Simulation summary

ordered GaAs0.8Sb0.2 in Imm2 was studied in PBEsol, where its shear modulus (VRH average) equals 39.94 GPa, its Young's modulus E in the Hill approximation equals 99.28 GPa, its polycrystalline Poisson's ratio ν (Hill average) equals 0.243, its HV (empirical estimate) equals 6.030 GPa, its speed of sound (longitudinal, polycrystalline) equals 4.675 km/s and its transverse sound velocity vt of the polycrystalline aggregate equals 2.724 km/s.